First-principles data

Formula; Case; Functional; Remark; Log10 of the rate constant of crossing the barrier in s⁻¹ (from the adsorbed state, 25 °C); Log10 of the rate constant of crossing the barrier in s⁻¹ (from the adsorbed state, 250 °C); Log10 of the rate constant of crossing the barrier in s⁻¹ (from the adsorbed state, 600 °C)
α-cristobalite SiO2(101) with 4.9 OCH3 per nm²; etch step (*O)3Si(OCH3) + HF(g) + H2O(g) → (*O)2SiF(OCH3) + *OH + H2O(g) (HF breaking the Si-O back bond, with H2O as the proton's relay), 1.63 nm² cell; transition-state theory on RPBE//r2SCAN+rVV10; "r2SCAN+rVV10 missed its lab check on barriers; the products lie above the transition state"; -17.4; -5.1; 1.4